In$_2$AlPSb$_2$ (Cm), 1 GPa by HSE06 hybrid DFT -> a-axis length 14.36 angstrom, unit-cell parameter b 4.362 angstrom, cell parameter along the c axis 6.156 angstrom, density ρ 5.046 g/cm^3, mean distance to the closest neighbouring atom 2.527 angstrom, smallest first-neighbour distance of antimony 2.655 angstrom
Nb$_5$Pd (Cmmm), +1% (010) biaxial strain by DFT (PBEsol) -> mean density of states in a window of roughly ±0.2 eV centred on E$_F$ 0.849 states/eV per atom, strain energy 2.734 meV per atom, avg. in-plane stress (+ = tension) 2.656 GPa
Na$_2$CaZnF$_6$ (Fm$\bar{3}$m) by PET-MAD-S 1.6 (machine-learned potential) -> E$_{form}$ -3.11 eV atom⁻¹
SrInAgSe$_3$ (Cmcm), keeping the SrYAgSe$_3$ lattice by r2SCAN meta-GGA -> softest optical mode frequency at q = 0 (negative if unstable) -30.67 cm^-1
ZrNbV$_4$ (F$\bar{4}$3m), +0.5% strain applied along the [111] axis by HSE06 hybrid DFT -> theoretical E$_{gap}$ 0.00 eV
Y$_2$SbSe (C2/m) by DFT (PBEsol) -> mean density of states in a window of roughly ±0.4 eV centred on E$_F$ 0.380 states/eV per atom, highest zone-center phonon frequency of the computed cell 195.4 cm^-1
MgPd$_2$Sn (Fm$\bar{3}$m) by HSE06 hybrid DFT -> mean density of states in a window of roughly ±0.2 eV centred on E$_F$ 0.278 states/eV per atom, Fermi-surface average of v$_F$ 12.11 10⁵ m/s
Nb$_2$Pd (Fmmm), -1% (100) biaxial strain by r2SCAN meta-GGA -> maximum first-shell bond length around niobium 3.107 angstrom, out-of-plane strain normal to (100) 1.499 %
Pb$_2$O$_3$ (P2$_1$/c), 16 GPa by DFT (PBEsol) (remark: without LO-TO splitting) -> top zone-centre optical mode 630 cm^-1
NiSiP (F$\bar{4}$3m) by DFT (PBEsol) -> softest optical mode frequency at q = 0 (negative if unstable) 230.0 cm^-1
K$_2$SnZn$_2$Te$_4$ (C2/m) by HSE06 hybrid DFT -> cell volume per atom 33.3 A^3/atom
NaGaGeSe$_4$ (I$\bar{4}$) by r2SCAN meta-GGA -> effective mass of electrons 0.37 m0